| Formula | System | Functional | Remark | Arrhenius activation energy of molecular desorption at 250 °C [eV] | lg(A/s⁻¹) for desorption of the undissociated molecule, T = 250 °C | Decadic logarithm of the molecular desorption rate constant in s⁻¹ at 150 °C | Decadic logarithm of the molecular desorption rate constant in s⁻¹ at 250 °C | Decadic logarithm of the molecular desorption rate constant in s⁻¹ at 350 °C | Decadic logarithm of the molecular desorption rate constant in s⁻¹ at 450 °C |
|---|---|---|---|---|---|---|---|---|---|
| NH2/NH3-terminated AlN(0001), with NH2 on 3/4 and NH3 on 1/4 of the topmost Al atoms | bis(ethylbenzene)molybdenum adsorbed, supercell area of 1.00 nm² | transition-state theory on r2SCAN+rVV10 | not checked against measurements; a structure isn't fully relaxed; the polar slab has an unscreened field | 0.80 | 17.9 | 8.3 | 10.1 | 11.4 | 12.2 |